Simulation summary

compound & space group & system & method & remark & result \\
\hline
Sc5Si3 & P63/mcm & r2SCAN structure & LAK + Boltzmann transport with a constant mean free path & the same calculation in r2SCAN missed its lab check & ordinary weak-field Hall coefficient at 295 K (negative if electron-like) (field along a) -3.64 ×10⁻¹⁰ m³/C; ordinary weak-field Hall coefficient at 295 K (negative if electron-like) (field along c) -18.8 ×10⁻¹⁰ m³/C; ordinary weak-field Hall coefficient at 295 K (negative if electron-like) (averaged over directions) -8.68 ×10⁻¹⁰ m³/C \\
gaseous bis(tert-butyl)tellurium (Te(tBu)2) & - & Te atom (bonded to 2 C), free molecule & r2SCAN ΔSCF on r2SCAN+rVV10 geometries & its lab check passed, but lacked some of these elements; its calibration, in a metal, may not carry over & core-level Te 3d5/2 binding energy (from the vacuum level, calibrated to one measured line) 578.71 eV \\
one Fe atom on free-standing monolayer 1H-MoS2 with O in place of both S atoms of one column & - & at the transition state for passing through & r2SCAN+rVV10 & - & shortest Fe-S distance 2.34 Å; deformation energy of the sheet 6.43 eV \\
CuAu-ordered GaAlAs2 & P-4m2 & Ir on Al's site, an ordered alloy & hybrid DFT (HSE06) & - & distance from the Ir atom to its nearest neighbour, As (charge -1) 2.41 Å; displacement of the Ir atom from the lattice site (charge -1) 0.01 Å \\